Q: What does HSE06 ΔSCF on r²SCAN geometries give for a Zn atom (neighbours O at 1.94, 1.96, 1.97 and 2.13 Å; nearest metal Zn at 2.87 Å; 2.11 Å from the defect) at an O vacancy (charge +2; the missing O was bonded to 1 In and 3 Zn; nearest metals Zn at 2.0 Å, Zn at 2.1 Å, In at 2.3 Å, Zn at 2.6 Å and In at 3.2 Å) in amorphous InGaZnO4 (remark: not checked against measurements; a learned potential made the glass; without the cell's charged background, about 0.2 eV higher per unit of positive charge)?
A: The ΔEB(Zn 2p) with respect to the pristine-film Zn average is 0.27 eV.